tetragonal MnCoCuAl (No. 99) was studied in GGA-PBEsol (remark: not the ground state), where its energy of formation equals -0.14 eV per atom.